Compound & Space group & System & Theory & Remark & Isotropic hyperfine parameter a for ²⁷Al [MHz] & Axial part b of the aluminum-27 hyperfine interaction (A∥ = A$_{iso}$ + 2b) [MHz] \\
\hline
alpha-Al2O3 & R-3c & F on O's site next to a vacancy of Al, charge 0, spin 1, about C1 symmetry, nucleus: Al with 6 O at 1.82 to 1.99 Å, 1.93 Å from the atom with the most spin & DD-PBE0 on HSE06 geometries & the isotropic part lacks core polarization & -12.4 & 0.71 \\
wurtzite AlN & P6$_{3}$mc & carbon at the nitrogen position (C$_{\mathrm{N}}$), charge +2, spin 1/2, about Cs symmetry, nucleus: Al with 3 N at 1.85 to 1.88 Å and 1 C at 1.95 Å, 1.95 Å from the atom with the most spin & PBEsol on HSE06 geometries & this charge is never the stable one; the ground state is unsure; the isotropic part lacks core polarization & -17.2 & -0.38 \\